Computed values

When Zr3Si5 (P-62m, hexagonal) is calculated with r²SCAN, the cell volume per atom is 16.7 Å³ per atom.

As measured, unstrained SiC (moissanite, P63mc) has a refractive index of 2.67. As measured, unstrained SiC (phase not stated) has an electronic permittivity of 6.7 (approximate) and a size of the birefringence of 0.043 (visible). We ran GGA-PBEsol on 27R-SiC (R3m) (+0.8% biaxial strain in the (0001) plane) and found that its lowest Γ-point phonon frequency excluding acoustic modes (imaginary reported as negative) is 98.48 1/cm, its ⟨ε∞⟩ is 7.226, its directionally averaged long-wavelength refractive index is 2.688 and its double refraction (ne − no) is 0.041.

We ran HISS on CaAgMgSi2 (I-4m2, tetragonal) (in the unit cell of CaAgZnSi2) and found that its density of states within about 0.2 eV of the Fermi energy is 0.148 states/eV per atom.

When Ca2PtIn (P4/mmm, tetragonal) is calculated with r²SCAN, the ρ is 6.669 g cm⁻³, the average distance from each atom to its closest neighbor is 3.095 Å, the lattice parameter a is 3.580 Å, the c-axis length is 7.579 Å and the average nearest-neighbor distance at the 8-coordinate Pt site is 3.022 Å.

We ran r²SCAN on Sr2Sn4SbAs3 (Cm, monoclinic) and found that its cell volume per atom is 29.2 Å³ per atom.

We ran HSE on L12 NbRu3 (Pm-3m, cubic) (+1% [001] uniaxial strain) and found that its lowest Γ-point phonon frequency excluding acoustic modes (imaginary reported as negative) is 129.3 1/cm.

When Nb (Fddd, orthorhombic) is calculated with TM, the density of states within about 0.2 eV of the Fermi energy is 1.121 states/eV per atom and the ⟨vF⟩ is 5.538 10⁵ m/s.

We ran HSE on PtCu2 (P-3m1, trigonal) (remark: without LO-TO splitting) and found that its highest Γ-point phonon frequency is 227 1/cm.